According to r2SCAN ΔSCF on r2SCAN+rVV10 geometries, a C atom (bonded to 2 H and 2 C; one of 2 alike) of intact adsorbed BuSH on bare TiN(100) surface (surface coverage 0.86 nm⁻²) (remark: not checked against measurements; the hole is probably overscreened in this small cell) has a core-level C 1s binding-energy shift (relative to C bonded to 2 H and 2 C in gaseous BuSH, 1.52 and 1.53 Å from its heavy neighbours, after adding the adsorbate-free surface's work function) of -1.43 eV and a final-state (screening) part of the C 1s shift (relative to C bonded to 2 H and 2 C in gaseous BuSH, 1.52 and 1.53 Å from its heavy neighbours, after adding the adsorbate-free surface's work function) of -1.79 eV.
According to HSE06 on r2SCAN geometries, an O atom (neighbours Zn at 1.93 Å (which has 4 O), Zn at 1.94 Å (4 O), Zn at 1.97 Å (4 O), Zn at 1.97 Å (4 O); 2.82 Å from the defect) at an O vacancy (charge 0; the missing O was bonded to 1 In and 3 Zn; nearest metals Zn at 1.7 Å, In at 1.9 Å, Zn at 2.1 Å, Zn at 2.4 Å and Zn at 3.2 Å) in amorphous indium-zinc oxide (1:3 In:Zn) (remark: such values missed their lab check; a learned potential made the glass; it may ionize in a larger cell; the sign means little, as η is near 1) has a quadrupole coupling C_Q of ¹⁷O of -2.60 MHz and a field-gradient asymmetry η of 0.97.
At the r2SCAN+rVV10 level, wurtzite AlN with Ca on 16.7% of the cation sites and Si on 16.7% of the cation sites ((0001) film at -1% biaxial strain, one quasi-random Al32Ca8Si8N48 cell) shows a mean Born effective charge of N (perpendicular to c) of -2.61 e and a mean Born effective charge of N (along c) of -2.70 e.
According to r2SCAN, vacancy-mediated migration of Ag in orthorhombic NiSi (nickel silicide) in Pnma (Ni sublattice, paired with V_Ni, lattice parameters b < a < c) has a Bader charge of Ag (in the lowest state) of -0.40 e, a magnetic moment of Ag (in the lowest state) of 0.0 μB, a relaxation volume (in the lowest state) of 4.2 Å³, a shortest Ag-Si distance (in the lowest state) of 2.42 Å and a shortest Ag-Ni distance (in the lowest state) of 2.64 Å.
According to r2SCAN, interstitial O in amorphous In-Ga-Zn-O with an In:Ga:Zn atomic ratio of 2:1:1 (charge -2, as an oxide ion, with O bonded to Ga at 1.86 Å, Ga at 1.93 Å, In at 2.16 Å) (remark: a learned potential made the glass) has a highest harmonic wavenumber of the defect's atoms, with the host held of 612 cm-1 and a Bader charge of that O of -1.32 e.
According to scalar-relativistic Hartree-Fock, the isolated neutral Ga–Sr diatomic system (lowest electronic state found, head-on collision, vs. center-of-mass energy) (remark: not checked against measurements) has a distance of closest approach (at 1 eV) of 2.437 Å, a distance of closest approach (at 3 eV) of 2.147 Å, a distance of closest approach (at 10 eV) of 1.766 Å, a distance of closest approach (at 30 eV) of 1.423 Å, a distance of closest approach (at 100 eV) of 1.090 Å and a distance of closest approach (at 300 eV) of 0.829 Å.
At the HSE06 on r2SCAN+rVV10 geometries level, tetragonal P42/nmc Hf0.5Zr0.5O2 with Bi substituting 12.5% of the cation sites and charge-compensating vacancies on 3.12% of the O sites (fully relaxed Hf14Zr14Bi4O62 supercell, one special quasi-random structure) (remark: not checked against measurements; the tetragonal cell is distorted, and is tetragonal only on average) shows a highest filled level relative to the polar Pca21 phase's (aligned at the anions) of -0.33 eV and a lowest empty level relative to the polar Pca21 phase's (aligned at the anions) of 0.45 eV.
According to r2SCAN+rVV10//rev-vdW-DF2, the reaction MoF6(g) + 3/2 SiH4(g) → Mo(s) + 3/2 SiF4(g) + 3 H2(g) (remark: this method missed its lab check, putting depositions too far uphill) has an electronic reaction energy of -6.76 eV, a reaction free energy with each gas at 1 bar (200 °C) of -7.83 eV, a reaction free energy with each gas at 1 bar (300 °C) of -8.04 eV and a reaction free energy with each gas at 1 bar (400 °C) of -8.25 eV.
At the BEEF-vdW on rescaled rev-vdW-DF2 geometries level, atomic B on the Si-terminated C54-TiSi2(111) surface (axes a < b < c, 1.5 B atoms/nm², most stable site) (remark: the same calculation in rev-vdW-DF2 missed its lab check on pure metals; the clean surface is partly reconstructed) shows an adsorption energy (B taken from gaseous BH3 minus 3/2 H2, negative if exothermic) of -0.50 eV.
According to HSE06-D3(BJ)//r2SCAN+rVV10, the reaction NH3(g) + CH3* → NH2* + CH4(g) (exchange with a surface group; the molecule's H atom bonds to the surface group's C atom, and the rest of the molecule stays on the surface) at a surface Ga atom on otherwise hydrogen-covered GaN (0001) face with a single Mg atom incorporated at the closest equivalent outermost-layer site not directly bonded to the reaction center (75% H coverage of the top-layer atoms, H bonded to a neighbouring Ga, lateral cell area 1.05 nm²) (remark: not checked against measurements; other bonds change too; the surface rearranged as it relaxed) has an activation barrier (from the start of the path) of 1.53 eV, a transition-state energy (relative to the separated reactants) of -0.21 eV and a reverse barrier (from the adsorbed products) of 0.49 eV.
At the r2SCAN+rVV10 level, the reaction [C4H10O3P]H* + Hf(NEtMe)4 → [C4H10O3P]Hf(NEtMe)3* + HNEtMe (Hf(NEtMe)4 = tetrakis(ethylmethylamido)hafnium) at a full inhibitor layer of butylphosphonic acid (bound by BuPO3H2 → PC4H10O3* + ½ H2; 5.7 per nm²), less one molecule per cell, on bare Ru(0001) (1.57 nm² cell) (remark: not checked against measurements; a chelated product may be lower; a product has no bond to the surface, and might desorb; the reference layer relaxed to a lower form) shows a reaction energy (from the separated reactants to the adsorbed products) of -1.24 eV.
At the LDA level, 3-layer WS2 with AbA CaC AbA stacking (stacking written from the bottom layer up, anion sites capitalized, field D/ε0 applied normal to the layers, positive toward the top, no relaxation in the field, top vacuum referenced to bottom vacuum after subtracting the applied potential ramp) (remark: not checked against measurements) shows an electrostatic potential step at 2 V/nm of 3106.2 mV.
According to r2SCAN, 4H-SiC (P63mc) with Al on 2.08% of the C sites (1.0×10²¹ cm⁻³) (periodic array of neutral dopants, site beside 4 Si (hexagonal), at the undoped r2SCAN lattice, site symmetry 3m, no spin-orbit coupling) (remark: not checked against measurements; another form is close in energy, and other methods may prefer it; the valence band edge is ill-defined) has a shift on doping of the lowest level into which the valence band edge splits (majority spin) of -0.202 eV, a spectral weight of the lowest level into which the valence band edge splits (majority spin) of 72 %, a shift on doping of the second-lowest level into which the valence band edge splits (majority spin) of 0.917 eV and a spectral weight of the second-lowest level into which the valence band edge splits (majority spin) of 22 %.
At the RPBE on r2SCAN+rVV10 geometries level, a shorted MIM structure with rhodium-terminated RhAl(001) plates and a (001)-oriented P4mm PbTiO3 insulator (16 cation planes thick, ending in TiO2 below and PbO above, CsCl-type RhAl strained to fit the film, abrupt single-domain model) (remark: not checked against measurements; the electrode is strained by up to 7.8%; carriers spilled into the film in r2SCAN+rVV10, so barriers and fields reflect a pinned band edge, not the interface) shows a difference between the polarities in the two interfaces' mean electron barrier (polarized up minus down) of 0.51 eV.
According to rev-vdW-DF2, cyclo[CH(CH3)CH2CH2CH2CH2] adsorbed on Si-terminated ZrSi2(021) (axes c < a < b) has a longest C-C bond length within the adsorbate of 1.55 Å.
At the HISS level, interstitial Ag in 4H-SiC in P63mc (net spin 1 μB at charge 0 and 0 μB at charge -1, in a metastable form at charge 0) (remark: one charge is never the lowest (negative U); this method missed its lab check) shows a transition level above valence band (0/-1) of 2.44 eV and a transition level below conduction band (0/-1) of 1.24 eV.
According to RPBE//rev-vdW-DF2, the reaction cyclo[C(CH3)(O)CHCHCHCH]* → (MeCp)* + O* on Ir(211) (remark: not checked against measurements) has a reaction energy (each species adsorbed separately) of -0.89 eV.
At the r2SCAN+rVV10 level, wurtzite Zn0.67Mg0.33O:Sc with 4.17% cation-site substitution and 2.08% of cation sites vacant for charge compensation (stress-free, Zn29Mg16Sc2O48 SQS supercell, one configuration, monodomain) shows a clamped-ion elastic constant C33 of 275 GPa.
At the optB88-vdW//rev-vdW-DF2 level, the elementary step Mo(PF3)5* + * → Mo(PF3)4* + PF3* on tetragonal MoSi2(112) with Si termination (remark: this method puts whole depositions too far uphill; the surface itself rearranges) shows a reaction energy (each species adsorbed separately) of 0.20 eV.
At the ωB97M-V//ωB97X-D3(BJ) level, gaseous Co(OSi(NH2)3)Cp (remark: a ground state's spin is unsure) shows an energy of the doublet relative to the quartet of 15.6 kJ/mol.
At the B2GP-PLYP-D3(BJ)//ωB97X-D3(BJ) level, gaseous Zr(MeCp)⁻ (triplet, anion of: (methylcyclopentadienyl)zirconium) (remark: the singlet is spin-contaminated, so the true gap is probably about twice this) shows an electronic energy of the singlet relative to the triplet of 0.34 eV.
At the ωB97M-V//PBE0-D3(BJ) level, the gas-phase reaction GeH3(OEt) → GeH4 + MeCHO (remark: not checked against measurements) shows an activation enthalpy at 298 K (one step) of 265.6 kJ/mol, a Gibbs energy of activation at 298 K and 1 bar (one step) of 266 kJ/mol, a Gibbs energy of activation at 500 K and 1 bar (one step) of 266 kJ/mol and a Gibbs energy of activation at 700 K and 1 bar (one step) of 266 kJ/mol.
According to ωB97M-V//ωB97X-D3(BJ), gaseous B(vinyl)Cl2 (name: dichloro(vinyl)borane) has a change in the cation's energy on relaxing from the neutral's geometry of -0.54 eV and a change in the anion's energy on relaxing from the neutral's geometry of -0.26 eV.
According to HSE06, As on Si's site in ZrSiO4 in I41/amd (remark: this method missed its lab check) has a highest stable charge of 1 e and a lowest stable charge of -1 e.